Calculated properties

When Ra (#229) is calculated with DFT-r2SCAN, the bulk elastic modulus is 8 GPa. When Fe4Rh3Ir (#47) is calculated with DFT-r2SCAN, the plasma frequency ωp is 5.22 eV, the root-mean-square Fermi velocity is 4.14 ×10⁵ m/s, the resistivity–mean free path product (ρλ) is 10.5 ×10⁻¹⁶ Ω m², the lowest plasma frequency ωp is 4.94 eV, the largest principal value of ωp is 5.54 eV and the ρ0λ along the best axis is 9.07 ×10⁻¹⁶ Ω m². We ran DFT-r2SCAN on Sr3Ru4Ge4 (#217) and found that its nearest-neighbour Ru–Ge distance is 2.47 Å and its nearest-neighbour Sr–Ge distance is 3.16 Å. When SrBe2N2 (#140) is calculated with DFT-HSE06, the calculated energy band gap is 3.1 eV. When Sc3Au2Al7 (#166) is calculated with DFT-r2SCAN, the C11 is 188 GPa, the C12 is 49.5 GPa, the C13 is 65.9 GPa, the C33 is 214 GPa, the C44 is 60.6 GPa and the C14 is -3.2 GPa. When LaPd3PtB (#191) is calculated with DFT-r2SCAN, the mean imaginary part of the interband dielectric function from 800 to 2500 nm is 31. When CaAg2MnBr6 (#148) is calculated with r²SCAN+U+rVV10, the splitting between the top valence band and the next same-spin band is 0.00 eV. When Hf2Ni6Ge (P-3m1) is calculated with DFT-r2SCAN, the ratio of absorption cross-section to particle volume for a small sphere suspended in water at wavelengths of 400 to 700 nm is 16 μm²/μm³ and the ratio of absorption cross-section to particle volume for a small sphere suspended in water at wavelengths of 700 to 1350 nm is 4.1 μm²/μm³.